First-principles data

Q: What does DFT-PBEsol give for the band of the symmetric Mo-F stretch of F bonded to three Mo (one mode per cell) at the reacting site before the step F* + BF2* → BF3 (earlier: BF3 dissociates at its bond to F) on clean Mo(110) (cell area 1.1 nm²) (remark: not checked against measurements)?
A: The IR intensity per cell with the field normal to the surface is 2.0 km/mol.